Simulation summary

| compound | space group | system | theory | remark | result |
|---|---|---|---|---|---|
| Ta (elemental tantalum) | Im-3m | Ca replacing Ta at the coherent twin interface with (112) twin plane, after sliding sideways from the ideal structure | r²SCAN | - | Bader charge on Ca at the site closest to the fault plane 1.10 e; nearest-neighbor distance of Ca on the site nearest the fault plane 2.936 Å; Q_Bader(Ca), far from the fault 1.10 e; shortest interatomic distance to Ca at a site far from the fault 2.975 Å; ΔV_rel at a site remote from the fault plane 8.4 Å³ |
| one Ca atom on free-standing pristine monolayer 1H-TaS2 | - | where it lands | rev-vdW-DF2 | - | Bader charge on the Ca atom 1.46 e; m_Hirshfeld(Ca) 0.00 μ_B; total spin moment M_tot 0 μ_B; shortest Ca-S distance 2.57 Å |
| lone Ca atom on a free-standing graphene membrane with a divacancy, 4 of its perimeter carbon atoms being replaced by N | - | where it lands | r²SCAN+rVV10 | - | Bader charge on the Ca atom 1.53 e; m_Hirshfeld(Ca) 0.00 μ_B; total spin moment M_tot 0 μ_B; shortest Ca-N distance 2.25 Å |
| Cu | Fm-3m | Ca on Cu's site at the top of the slip by 1/6[11-2] on (111) | r²SCAN | - | Bader charge on Ca at the site closest to the fault plane 1.20 e; nearest-neighbor distance of Ca on the site nearest the fault plane 2.63 Å; Q_Bader(Ca), far from the fault 1.20 e; shortest interatomic distance to Ca at a site far from the fault 2.645 Å; ΔV_rel at a site remote from the fault plane 14.4 Å³ |
| GaAs | F-43m | Ca on Ga's site at the antiphase boundary on (110), after sliding sideways from the ideal structure, charge -1 | r²SCAN (VASP) | - | Bader charge on Ca at the site closest to the fault plane 1.4 e; minimum Ca–As separation for the site nearest the fault plane 2.713 Å; off-center displacement of Ca at the site closest to the fault plane 0.37 Å; Q_Bader(Ca), far from the fault 1.4 e; shortest nearest-neighbour distance d(Ca–As) at a site remote from the fault 2.726 Å; off-center displacement of Ca far from the fault 0.06 Å |
| an extra Ca atom in amorphous SiO2 of ordinary density, built by bond switching | - | charge +2, mean over cells | r²SCAN | the glass is a bond-switching model | atoms-in-molecules charge of Ca at the migration TS 1.77 e; net spin moment at the transition state of migration 0 μ_B; nearest-neighbor distance of Ca at the transition state of migration 2.39 Å; saddle-point strain energy of the amorphous network during migration 1.41 eV |
| one Ca atom on free-standing monolayer 1H-WSe2 with two Se vacancies, one in each face and as close as they can be | - | where it lands | r²SCAN+rVV10 | - | Bader charge on the Ca atom 1.45 e; m_Hirshfeld(Ca) 0.00 μ_B; total spin moment M_tot 0 μ_B; shortest Ca-W distance 3.07 Å; shortest Ca-Se distance 3.15 Å |
| W (wolfram) | Im-3m | Ca substituting for W at the unstable stacking fault for 1/2[1-11] slip on (110) | r²SCAN | - | Bader charge on Ca at the site closest to the fault plane 1.09 e; nearest-neighbor distance of Ca on the site nearest the fault plane 2.806 Å; Q_Bader(Ca), far from the fault 1.06 e; shortest interatomic distance to Ca at a site far from the fault 2.811 Å; ΔV_rel at a site remote from the fault plane 5.1 Å³ |
| one Ca atom on free-standing monolayer 1H-WS2 with two S vacancies, one in each face and as close as they can be | - | where it lands | r²SCAN+rVV10 | - | Bader charge on the Ca atom 1.47 e; m_Hirshfeld(Ca) 0.00 μ_B; total spin moment M_tot 0 μ_B; shortest Ca-S distance 2.96 Å; shortest Ca-W distance 3.03 Å |
| one Ca interstitial in organosilicate glass (SiCOH) with one CH3 per Si | - | charge 0, mean over cells' lowest sites | r²SCAN | the glass is a bond-switching model | Bader charge on the Ca atom 1.63 e; total spin moment M_tot 0 μ_B |
| GaN | P63mc | Ca on Ga's site at the inversion domain boundary of the type IDB* on (10-10), charge -1 | r²SCAN | - | Bader charge on Ca at the site closest to the fault plane 1.44 e; nearest-neighbor distance of Ca on the site nearest the fault plane 2.197 Å; Q_Bader(Ca), far from the fault 1.44 e; shortest interatomic distance to Ca at a site far from the fault 2.211 Å |
| calcium interstitial in hydrogenated SiCN glass, 39 at.% hydrogen | - | charge 0, mean over cells | r²SCAN | the glass is a bond-switching model | atoms-in-molecules charge of Ca at the migration TS 1.53 e; net spin moment at the transition state of migration 0 μ_B; nearest-neighbor distance of Ca at the transition state of migration 2.02 Å; saddle-point strain energy of the amorphous network during migration 5.54 eV |